{"formula": "hexagonal elemental ruthenium", "sg": "P6_3/mmc", "case": "Al-S complex formed by replacing two Ru atoms with one Al and one S, 96-atom host supercell", "xc": "PBEsol on rescaled r2SCAN geometries", "remark": "not checked against measurements; the interaction reaches far, so further shells and periodic images may matter; only an order of magnitude, with no vibrational entropy", "log₁₀ Keq for the pairing reaction X + Y ⇌ XY at 100 °C (dilute limit, concentrations normalized per host atom)": 5.1, "log₁₀ Keq for the pairing reaction X + Y ⇌ XY at 400 °C (dilute limit, concentrations normalized per host atom)": 3.1}
{"formula": "Al", "sg": "Fm-3m", "case": "Mn-N pair (Mn on Al's site and interstitial N), 108-site supercell", "xc": "RPBE on rescaled r2SCAN geometries", "remark": "not checked against measurements; may not be converged with the k-mesh; only an order of magnitude, with no vibrational entropy", "log₁₀ Keq for the pairing reaction X + Y ⇌ XY at 100 °C (dilute limit, concentrations normalized per host atom)": 1.8, "log₁₀ Keq for the pairing reaction X + Y ⇌ XY at 400 °C (dilute limit, concentrations normalized per host atom)": 1.5}